{"compound": "hydroxylated monoclinic ZrO2(-111), with 4.5 bridging OH per nm²", "system": "surface Zr atom (bonded to 6 O, and to O of the adsorbate; 1.7 Å below the adsorbate-free surface's top heavy atom) beside intact adsorbed acetone, coverage 0.75 per nm²", "method": "r2SCAN ΔSCF on r2SCAN+rVV10 geometries", "remark": "its lab check passed, but had no case like this; a bond of the surface opens; less sure for a transition metal in a compound", "Zr 3d5/2 binding energy shift relative to the substrate peak [eV]": -0.13, "initial-state component of the Zr 3d5/2 binding energy shift with respect to the substrate line [eV]": -0.22, "relaxation contribution to the Zr 3d5/2 chemical shift with respect to the substrate peak [eV]": 0.09}